Computed values

amorphous InGaZnO4 surface with an OH density of 6.9 nm⁻², etch step *In + *OH + HF(g) + H2O(g) → *In-F + H2O(g) + H2O(g) (HF turning OH into H2O, with H2O as the proton's relay, with its F going to In), 1.16 nm² supercell by HSE06-D3(BJ)//r2SCAN+rVV10 (remark: not checked against measurements; a barrierless path may exist; a higher saddle may lie on the way; one patch of a glass that a learned potential made; the saddle covers only a later part of the step; the surface is metastable, as it has a lower form) -> activation barrier (from the adsorbed state) 0.21 eV, transition-state energy (relative to the separated reactants) -1.50 eV, overall barrier (largest rise from any state to a later one, desorption included) 1.26 eV